First-principles data

compound; space group; case; method; strain normal to the (0001) plane [%]
La2YLuO6; P3m1; -1.5% biaxial strain in the (0001) plane; GGA-PBEsol; 1.746
312 MAX phase Ti3C2Ge; -; +1.2% biaxial strain in the (0001) plane; GGA-PBE; -0.642
C14 Laves phase NbFe2; -; +1% biaxial strain in the (0001) plane; GGA-PBE; -0.713
InAlAsSb; R3m; -2.4% biaxial strain in the (0001) plane; GGA-PBE; 1.286
LiBaAs; P-6m2; +2.4% biaxial strain in the (0001) plane; GGA-PBE; -0.688
α-silicon nitride; P31c; -0.8% biaxial strain in the (0001) plane; GGA-PBEsol; 0.474
Mo2VReS8; P-6m2; -1% biaxial strain in the (0001) plane; PBE+D3(BJ); 0.481
InGa3TeSe3; P3m1; +1% biaxial strain in the (0001) plane; PBE+D3(BJ); -0.710